Computed values

Calculations on a neutral Ge atom on Si's site in 2×1-reconstructed clean Si(001) surface at −3.0% biaxial in-plane strain (2.22 nm² cell) with rev-vdW-DF2//r²SCAN+rVV10 (remark: r2SCAN+rVV10 missed its lab check) yield a segregation energy from the ninth atomic layer to the sixth atomic layer (negative if favourable) of 0.00 eV.

Calculations on a neutral P atom on Si's site in clean Si(001)-2×1 (2.36 nm² cell) with r²SCAN+rVV10 (remark: this method missed its lab check) yield a segregation energy from the ninth atomic layer to the sixth atomic layer (negative if favourable) of -0.13 eV.